CaGaGeH in P3m1, #156
functional: DFT-PBEsol
remark: doubtful
mean nearest-neighbour (NN) spacing: 2.078 Å

TaTe4 in P4/mcc, #124, (100)-oriented surface, 13.0 Å slab
functional: DFT-PBEsol
mean nearest-neighbour (NN) spacing: 2.870 Å
film thickness t from the outermost nuclear positions: 10.84 Å
separation of the closest pair of atoms: 2.847 Å